{"formula": "SiH2Cl adsorbed on Si-terminated NbSi2(10-12) precovered with 7.8 CH3O per nm²", "case": "1.53 nm² cell", "xc": "rev-vdW-DF2", "remark": "the surface itself rearranges", "shortest bond from adsorbate Si to surface Nb [Å]": 2.62, "shortest bond from adsorbate Si to surface Si [Å]": 2.71, "shortest bond from adsorbate H to surface Nb [Å]": 1.87, "longest Si-H bond length within the adsorbate [Å]": 1.67, "Si-Cl bond length within the adsorbate [Å]": 2.22}